solute S atom at the [1-10] symmetric tilt CSL boundary Σ19(331) in FCC Cu, one segregated atom for every 1.11 nm² of boundary by r2SCAN (remark: not checked against measurements) → free-surface segregation energy from a substitutional site in bulk Cu (negative if bound) (solute at its most stable site on either fracture surface) -2.52 eV
titanium at the coincidence-lattice interface of copper (111) with the tantalum-terminated (0001) face of WC-type TaN, interfacial solute density of one atom per 0.66 nm², 4:3 surface cells in coincidence at 30°, TaN side strained by -0.6% and -0.6% by r2SCAN (remark: not checked against measurements; an idealized interface, with no sites tried inside the TaN; the host has moments that may be an artifact; the conductor would break within itself first) → free-surface segregation energy from a substitutional site in bulk Cu (negative if bound) (solute on the Cu fracture surface) -0.05 eV
Zn at the coincidence interface of Cu(111) with two sheets of graphene, one solute atom in 0.66 nm², cells matched 12:13 at the surfaces, in-plane twist 16.1°, graphene strains -1.5% and -1.5% by r2SCAN+rVV10 (remark: not checked against measurements; an idealized interface, with no sites tried inside the graphene) → free-surface segregation energy from a substitutional site in bulk Cu (negative if bound) (solute on the graphene fracture surface) 1.82 eV
Ru at the coincidence interface of Cu(111) with Ru(0001), 1 solute per 0.72 nm², 13:12 surface unit cell match, twist angle 16.1°, Ru strain -2.7% and -2.7% by r2SCAN (remark: not checked against measurements; an idealized interface, with no sites tried inside the Ru; the conductor would break within itself first) → free-surface segregation energy from a substitutional site in bulk Cu (negative if bound) (solute on the Cu fracture surface) 0.12 eV
In segregant at the Ti-terminated Cu(111)/TiN(111) coincidence interface, interfacial solute density of one atom per 0.66 nm², 4:3 surface cells in coincidence at 30°, TiN side strained by -2.4% and -2.4% by r2SCAN (remark: not checked against measurements; an idealized interface, with no sites tried inside the TiN; the conductor would break within itself first) → free-surface segregation energy from a substitutional site in bulk Cu (negative if bound) (solute on the Cu fracture surface) -1.24 eV
Sb segregant at the coincidence interface between Cu(111) and β-Si3N4(0001), interfacial solute density of one atom per 0.50 nm², 9:1 surface cells in coincidence at 0°, Si3N4 side strained by -0.3% and -0.3% by r2SCAN (remark: not checked against measurements; an idealized interface, with no sites tried inside the Si3N4; the conductor would break within itself first; the fracture surfaces are metastable; includes a transfer of charge that parted faces wouldn't have) → free-surface segregation energy from a substitutional site in bulk Cu (negative if bound) (solute on the Si3N4 fracture surface) -1.08 eV
Sn solute at the Cu(111)∥bcc-Ta(110) CSL interface, 1 solute per 0.78 nm², 14:10 surface unit cell match, twist angle 10.2°, Ta strain 3.1% and -2.7% by r2SCAN (remark: not checked against measurements; an idealized interface, with no sites tried inside the Ta; the conductor would break within itself first) → free-surface segregation energy from a substitutional site in bulk Cu (negative if bound) (solute on the Ta fracture surface) -1.27 eV
Cl at the coincidence-site-lattice (CSL) interface of Cu(111) and trigonal Ta2N(0001) with Ta termination, interfacial solute density of one atom per 0.72 nm², 13:9 surface cells in coincidence at 13.9°, Ta2N side strained by -1.2% and -1.2% by r2SCAN (remark: not checked against measurements; an idealized interface, with no sites tried inside the Ta2N; the conductor would break within itself first) → free-surface segregation energy from a substitutional site in bulk Cu (negative if bound) (solute on the Ta2N fracture surface) -5.15 eV
Ag at the coincidence boundary between Cu (111) and hexagonal wurtzite AlN (0001) terminated by Al, interfacial solute density of one atom per 0.72 nm², 13:9 surface cells in coincidence at 13.9°, AlN side strained by -2.2% and -2.2% by r2SCAN (remark: not checked against measurements; an idealized interface, with no sites tried inside the AlN; the conductor would break within itself first; includes a transfer of charge that parted faces wouldn't have) → free-surface segregation energy from a substitutional site in bulk Cu (negative if bound) (solute on the AlN fracture surface) -0.63 eV